tetragonal BaAl₄ (I4/mmm), neutral Al vacancy (VAl) (4-fold site), +1.5% biaxial (001) strain, 25-atom supercell, Al-rich conditions by PET-MAD-S 1.6 (machine-learned potential) → E_f 1.37 eV